According to DFT (r2SCAN), BaGa2Si2 (Pnma) has an atomic volume of 22.8 A^3/atom. At the DFT (r2SCAN) level, OPY (Pnma) shows an incompressibility of 133 GPa. According to DFT (r2SCAN), CMo2PrSi2 (P4/mmm) has an elastic tensor component C11 of 395 GPa, an elastic tensor component C12 of 92.7 GPa, an elastic tensor component C13 of 87.1 GPa, an elastic tensor component C33 of 298 GPa, an elastic tensor component C44 of 89.1 GPa and an elastic tensor component C66 of 78.0 GPa. According to DFT (r2SCAN), CaFe4P12 (Im-3) has an ωp of 1.39 eV, an rms Fermi velocity ⟨v_F²⟩^(1/2) of 1.59 ×10⁵ m/s, a ρ0 × λ of 52.6 ×10⁻¹⁶ Ω m² and a spin polarization of the current of 18 %. According to hybrid DFT (HSE06), CaF6MnNa2 (R3) has a highest Mn on-site moment magnitude within atom-centered spheres of 4.27 Bohr magnetons. At the DFT (r2SCAN) level, Au5Cu6Pd (Immm) shows an elastic tensor component C44 of 67.1 GPa, an elastic tensor component C55 of 61.2 GPa and an elastic tensor component C66 of 68.0 GPa. According to r²SCAN+U+rVV10, AgCoI4 (I-4) has a Co–I nearest-neighbor distance of 2.58 Å and an Ag–I nearest-neighbor distance of 2.77 Å. According to DFT (r2SCAN), Zr2MnGa2 (P4/mbm) has a resistivity–mean free path product along the worst axis of 29.2 ×10⁻¹⁶ Ω m².